Computed values

| formula | system | method | remark | result |
|---|---|---|---|---|
| AlN(0001), with three F for every four top Al atoms, after replacing 4.0 N per nm² by 3 F each | 1.00 nm² cell | HSE06//r2SCAN+rVV10 | a rebuilt layer, which a real surface needn't reach; the polar slab has an unscreened field | VBM of the upper half of the slab vs. vacuum -9.10 eV |
| InP(110) slab, initially bare, with O surface coverage of 16.3 atoms per square nanometre | 1.47 nm² slab cell | r2SCAN+rVV10 | a rebuilt layer, which a real surface needn't reach; this method missed its lab check on level shifts | VBM of the upper half of the slab vs. vacuum -7.01 eV; lowest empty level of the top half of the slab, measured from vacuum -5.27 eV |
| initially clean m-WO<sub>3</sub>(001) with an adsorbed HCl density of 0.9 × 10¹⁴ cm⁻² | 1.08 nm² slab cell | r2SCAN+rVV10 | - | VBM of the upper half of the slab vs. vacuum -8.13 eV; lowest empty level of the top half of the slab, measured from vacuum -6.78 eV |
| initially bare tetragonal SrTiO3(001), SrO-ended, after replacing 2.5 O per nm² by 2 Cl each | 1.21 nm² cell | r2SCAN+rVV10 | a rebuilt layer, which a real surface needn't reach | VBM of the upper half of the slab vs. vacuum -6.86 eV; lowest empty level of the top half of the slab, measured from vacuum -4.24 eV |
| GaAs(110) slab, initially bare, with Br surface coverage of 4.4 atoms per square nanometre | 1.35 nm² slab cell | r2SCAN+rVV10 | a rebuilt layer, which a real surface needn't reach; this method missed its lab check on level shifts | VBM of the upper half of the slab vs. vacuum -5.99 eV; lowest empty level of the top half of the slab, measured from vacuum -4.65 eV |
| HCl-adsorbed anatase TiO<sub>2</sub>(001) (0.8 HCl/nm², initially bare) | 1.28 nm² slab cell | r2SCAN+rVV10 | a rebuilt layer, which a real surface needn't reach; the starting surface has a lower form | VBM of the upper half of the slab vs. vacuum -7.44 eV; lowest empty level of the top half of the slab, measured from vacuum -4.98 eV |